First-principles data

At the r2SCAN on r2SCAN+rVV10 geometries level, a Cl atom (bonded to Si, and to Cu of the surface) of intact adsorbed SiMe3Cl on bare Cu(100) (coverage 0.99 per nm²) shows a Bader charge of Cl (ground state) of -0.77 e, a Bader charge of Cl (with the core hole, counting its charge) of -0.10 e and an adsorbate's gain of Bader electrons with the core hole (which overstates the charge transfer) of 0.30.
At the ωB97X-D3(BJ) level, the PtF6 + BCl3 → PtClF5 + BCl2F ligand-exchange transition state in the gas phase (triplet channel, reaction step 1 of 2) shows a magnitude of the imaginary frequency of 113 cm-1, a total Hirshfeld charge on the first reactant's atoms of -0.23 e and a net spin population on the first reactant's atoms of 1.09.
At the r2SCAN-D4/SMD//B3LYP-D4 level, aqueous-phase scission of the gallium–oxygen bond in Ga(OH)2(H2O)-OGa(OH)2(H2O) (a molecular model for Ga2O3) by the H2PO4⁻ ion (3 additional explicit water molecules, 1 M etchant, pathway in which the metal first binds the incoming group) (remark: this method missed its lab check; includes the metal's uptake of water; the metal may hold too few waters; forms with a further bridge, which can be much lower, were left out) shows a Gibbs energy of the product complex relative to the separated reactants (25 °C) of -48.8 kJ/mol.
At the r2SCAN ΔSCF on r2SCAN+rVV10 geometries level, a surface Ru atom (bonded to 9 Ru, and to C of the adsorbate; 1.2 Å below the adsorbate-free surface's top heavy atom; one of 2 alike) beside intact adsorbed NiCp2 on Ru(0001)-p(2×2)-O (θ = 1/4, hcp sites) (surface coverage 0.99 nm⁻²) (remark: its lab check passed, but had no case like this; partly dissociated, with a bond stretched by over 18%) shows a core-level Ru 3d5/2 binding energy (from the Fermi level, calibrated to one measured line) of 279.56 eV, a core-level Ru 3d5/2 binding-energy shift (relative to the substrate's own line) of -0.43 eV, an initial-state part of the Ru 3d5/2 shift (relative to the substrate's own line) of -0.39 eV and a final-state (screening) part of the Ru 3d5/2 shift (relative to the substrate's own line) of -0.04 eV.
At the transition-state theory on r2SCAN+rVV10 level, the reaction N-SiH2Me* + NH3 → N-SiHMe(NH2)* + H2 (co-reactant's ligand exchange; following N-H* + SiH3Me → N-SiH2Me* + H2; the grafted Si is bonded to one NH of the surface) on β-Si3N4(0001) surface with 6.0 NH2/nm² and 6.0 NH/nm² (simulation cell of area 1.50 nm²) (remark: this method missed its lab check on barriers) shows a log10 of the rate constant of crossing the barrier in s⁻¹ (from the adsorbed state, 300 °C) of -1.9 and a log10 of the rate constant of crossing the barrier in s⁻¹ (from the adsorbed state, 400 °C) of 0.1.
At the optB88-vdW on rev-vdW-DF2 geometries level, an ordered monolayer of the aminosilane C8H21NSi (O-H* + R-SiMe2(NMe2) → O-SiMe2R* + HNMe2, R = butyl) on α-quartz SiO2(10-10) with 7.6 vicinal silanols per nm² (2.55 molecules per nm², 2 per cell) (remark: not checked against measurements) shows a reaction energy per molecule (from the uncoated surface and the gas, negative if favourable) of -1.16 eV.
According to DLPNO-CCSD(T)/CBS//B3LYP-D4 plus ωB97M-V/SMD solvation, Si–H bond breaking in the silicon cluster model Si(SiH3)F2–H by the F⁻ anion and NH4⁺ cation in aqueous solution (3 extra explicit H2O, [preassociated etchant] = 1 M, associative alternative to the lowest-energy path found) (remark: this method missed its lab check; rough, as a constrained structure stands in for a saddle) has a Gibbs energy barrier at 25 °C (largest rise from the reactants or any minimum reached first) of 88.7 kJ/mol.
According to r2SCAN+rVV10//rev-vdW-DF2, the reaction Al(acac)I* → Al(acac)* + I* on Al-terminated Ni2Al3(10-11) (acac: acetylacetonate) (remark: this method puts whole depositions too far uphill) has a reaction energy (each species adsorbed separately) of 0.24 eV.
According to r²SCAN, a Ga atom (bonded to 4 O at 1.81 to 1.86 Å) in amorphous In-Ga-Zn oxide (In:Ga:Zn = 3:1:1) (defect-free, quenched sample 8) (remark: such values missed their lab check; a learned potential made the glass; the sign means little, as η is near 1) has a quadrupole coupling C_Q of ⁷¹Ga of 11.5 MHz and a field-gradient asymmetry η of 0.91.
At the TASK on r2SCAN+rVV10 geometries level, substitutionally Ta-doped HfS2 (P-3m1, 11.1% of Hf sites, 1.7×10²¹ cm⁻³) (layered bulk, periodic dopants (q = 0), undoped r2SCAN+rVV10 cell, w/o SOC) (remark: not checked against measurements; its carriers are neither clearly free nor bound) shows a shift of the valence band edge on doping (aligned at the host's cores) of -0.019 eV, a spectral weight kept by the valence band edge of 100 %, a share of the valence band edge on Ta of 0.2 % and a spin splitting of the valence band edge (minority minus majority) of -0.006 eV.
At the ωB97M-V//ωB97X-D3(BJ) level, the gas-phase dissociative ionization e⁻ + CoCp(CO)(SMe2) → CoCp(CO) + Me2S⁺ + 2 e⁻ (remark: not checked against measurements; the double hybrid and the other functionals disagree; a ground state's spin is unsure) shows a thermochemical threshold energy at 0 K of 9.16 eV.
At the r2SCAN+rVV10 level, XeF2 adsorbed on bare bixbyite In2O3(111) (coverage 0.56 per nm², intact) (remark: not checked against measurements; at best metastable, as a reacted form is lower in r2SCAN+rVV10) shows an adsorption energy (negative if bound) of -0.89 eV.
According to r²SCAN, Fe on Si's site in 3C-SiC (F-43m) (net spin 3 μB at charge +1 and 4 μB at charge 0) (remark: a lower electronic state was found; this method missed its lab check) has a transition level above valence band (+1/0) of 0.50 eV and a transition level below conduction band (+1/0) of 1.22 eV.
According to r2SCAN on HSE06 geometries, Os at the Ti position (OsTi) in tetragonal SrTiO3 (charge +2, spin 1, about C1 symmetry, nucleus: Sr with 12 O at 2.66 to 2.88 Å, 3.42 Å from the atom with the most spin, mean of 2 alike) (remark: some of the distortion may be the host's own; the isotropic part lacks core polarization) has an isotropic ⁸⁷Sr hyperfine coupling a of -0.91 MHz and an axial ⁸⁷Sr hyperfine coupling b (A∥ = a + 2b) of -0.11 MHz.
According to rev-vdW-DF2, a chemisorbed atomic H layer on the W(110) surface (10.5 × 10¹⁴ H atoms/cm²) (remark: this method missed its lab check on pure metals) has a mean adsorption energy per H atom (H taken from gaseous ½ H2, negative if exothermic) of -0.72 eV.
According to binary-encounter-Bethe (BEB) theory on G0W0 levels//ωB97X-D3(BJ), gaseous AlCl(NiPr2) (name: chloro(diisopropylamido)aluminium) (remark: not checked against measurements) has a total electron-impact ionization cross section at 10 eV of 0.523 Å², a total electron-impact ionization cross section at 12 eV of 1.27 Å², a total electron-impact ionization cross section at 15 eV of 4.16 Å², a total electron-impact ionization cross section at 20 eV of 10.4 Å², a total electron-impact ionization cross section at 30 eV of 19.0 Å² and a total electron-impact ionization cross section at 50 eV of 25.6 Å².
According to ωB97X-D3(BJ), the PtCl2(CO)2 + In(CH3)3 → Pt(CH3)Cl(CO)2 + In(CH3)2Cl ligand-exchange transition state in the gas phase (via the spin-singlet route) has a Pt-Cl distance (breaking bond) of 2.45 Å, a Pt-Cl Mayer bond order (breaking bond) of 0.57, a In-C distance (breaking bond) of 2.33 Å, a In-C Mayer bond order (breaking bond) of 0.70, a Pt-C distance (forming bond) of 2.53 Å and a Pt-C Mayer bond order (forming bond) of 0.24.
At the ωB97M-V/SMD//B3LYP-D4 level, the aqueous cleavage of the Si-N bond of SiF3-NHSiH3 (a cluster model of silicon nitride) by water (helped by H3PO4) (3 further explicit waters, etchant at 1 mol/L, associative path) (remark: this method missed its lab check) shows a Gibbs energy of the first intermediate relative to the separated reactants (adduct, 25 °C) of -1.4 kJ/mol.
At the HSE06 (relaxed in HSE06) level, N on O's site in amorphous Ga-Zn oxide (Ga:Zn = 5:1) (remark: a learned potential made the glass; not checked against measurements, and a related check on crystals missed) shows a standard deviation over sites of the reaction energy of filling the O vacancy (from ½N2, charge 0 when empty and -1 when filled, Fermi level at the conduction band minimum) of 0.42 eV.
According to r²SCAN, B at a vacancy trap on the N sublattice of TiAlN2 (#141) (B in a N vacancy surrounded by 3 Ti and 3 Al, vacancy creation included, B supplied by B2H6 decomposition to H2, removed N to pure N) (remark: not checked against measurements) has a solution energy (without zero-point energy) of 3.91 eV and a solution energy (with zero-point energy) of 3.61 eV.
According to GGA-PBEsol, an ordered alloy with nitrogen at a site fraction x = 1/8 on the arsenic sublattice of GaAs (#216) (Ga8As7N (F-43m), uncharged cell, stretched in the [111] direction with all other strains free to relax) (remark: the structure may change to another form before the highest stress) has a true tensile stress (at 8.1% tensile strain) of 5.24 GPa, a true tensile stress (at 10.6% tensile strain) of 6.85 GPa, a true tensile stress (at 13.1% tensile strain) of 8.35 GPa, a true tensile stress (at 15.6% tensile strain) of 9.50 GPa, a true tensile stress (at 18.1% tensile strain) of 10.2 GPa and a true tensile stress (at 19.5% tensile strain) of 10.4 GPa.
According to r²SCAN, a Ga atom (bonded to 4 O; to 5 O without the defect; 2.25 Å from the defect) at an O vacancy (charge +2; the missing O was bonded to 3 Ga; nearest metals Ga at 2.3 Å, Ga at 2.4 Å, Ga at 2.7 Å, Zn at 2.9 Å and Ga at 3.1 Å) in amorphous ternary oxide containing gallium and zinc in a mole ratio of 2 to 1 (remark: such values missed their lab check; a learned potential made the glass; includes a lasting rearrangement of the glass) has a quadrupole coupling C_Q of ⁷¹Ga of -20.9 MHz and a field-gradient asymmetry η of 0.25.
According to RPBE on r2SCAN+rVV10 geometries, a shorted capacitor of wurtzite ZnO (0001) between Ti-ended TiN(111) electrodes (8 cation planes thick, rock-salt TiN strained to fit the film, single domain) (remark: the same calculation in HSE06 missed its lab check; an interface reacted; sensitive to the k-mesh; carriers spilled into the film in r2SCAN+rVV10, so barriers and fields reflect a pinned band edge, not the interface) has an electron barrier (interface that the polarization points away from) of -1.20 eV, an electron barrier (interface that the polarization points toward) of -0.77 eV, a hole barrier (interface that the polarization points away from) of 2.11 eV and a hole barrier (interface that the polarization points toward) of 1.68 eV.
At the harmonic transition-state theory on rev-vdW-DF2 level, the NbSi2(10-12) surface reaction SiBr2* → SiBr* + Br* (Si-terminated slab, 15.6 at./nm² of preadsorbed Si) (A = 1.53 nm²) (remark: this method missed its lab check on clean surfaces' barriers; the surface itself rearranges; an adsorbed state may be short-lived; the layer has a lower arrangement that the search missed; the layer is metastable) shows a log10 of the forward rate constant in s⁻¹ (200 °C) of 9.1, a log10 of the forward rate constant in s⁻¹ (300 °C) of 9.7 and a log10 of the forward rate constant in s⁻¹ (400 °C) of 10.2.